Simulation summary

Gd5Ge2Sb2 (Cmce) / PBE+U / average volume per atom: 27.2 Å³ per atom
FeSb (No. 194), FM ordering / BLYP / magnetic moment per atom: 0.98 Bohr magnetons per atom
CoPt2Cu (No. 10) / EAM (force field) / lowest zone-centre optic mode frequency (negative when imaginary): 71.71 cm^-1
MgPbZr2S6 (Pmm2), +0.5% biaxial strain in the (100) plane / GGA-PBEsol / first-shell Zr bond distance (max.): 2.708 Å / out-of-plane strain ε_⊥ for the (100) orientation: -0.428 %
ZrGeTiSiSe8 (No. 119), P = 10 GPa / GGA-PBEsol / calculated electronic band gap: 0.00 eV
IrMoO5 (No. 38), biaxial ε_∥ = +0.8%, (001) plane / GGA-PBEsol / calculated electronic band gap: 0.00 eV
YSc2Al2N5 (No. 166) / RPBE / effective mass of electrons: 0.31 m_e
Ba2SbNbO6 (No. 123) / MACE-MPA-0 (machine-learned potential) (remark: without LO-TO splitting) / maximum zone-center phonon frequency (no LO-TO splitting): 578 cm^-1
B2NSb (No. 156), constrained to the B2NAs lattice / GGA-PBE / average distance from each atom to its closest neighbor: 1.697 Å / average Sb-site bond length (4 nearest neighbors): 2.073 Å
In2ScAlO6 (No. 123) / MACE-MPA-0 (machine-learned potential) (remark: without LO-TO splitting) / maximum zone-center phonon frequency (no LO-TO splitting): 757 cm^-1
LaRu3GeSi (No. 191) / SevenNet-l3i5 (machine-learned potential) / enthalpy of formation: -0.59 eV atom⁻¹
Na3Ag2 (No. 123), +1.5% shear deformation between [100] and [001] / GGA-PBE / average DOS within approximately ±0.2 eV of the Fermi level: 0.285 states/eV per atom
L12-ordered Au3Ag / DFT-LDA / bulk modulus B_0: 172 GPa
TaNb2WC2 (No. 156), ordered, space group P3m1, 40% unlike pairs / optB86b-vdW / average DOS within approximately ±0.4 eV of the Fermi level: 0.369 states/eV per atom
ordered Si0.75Ge0.25O2 (No. 5) / GGA-PBEsol / effective mass of electrons: 0.59 m_e
ordered Ge0.25Si0.75 (No. 156), biaxial ε_∥ = +1.2%, (0001) plane / CHGNet 0.3.0 (machine-learned potential) / elastic strain energy: 2.067 meV per atom / ⟨σ_∥⟩ (tension positive): 1.170 GPa